[HSE06 hybrid DFT] cubic BN, vacant B site complexed with a vacant N site (Va_B–Va_N), charge +2, spin 1, about C3v symmetry, nucleus: B with 4 N at 1.56 to 1.57 Å, 2.9 Å from the atom with the most spin, mean of 6 alike: nuclear quadrupole coupling constant of ¹¹B = -0.09 MHz, ∫(ρ↑ − ρ↓) dV over the atom's Voronoi cell = -0.002 electrons, p-orbital spin population in the atom's PAW sphere = -0.001 electrons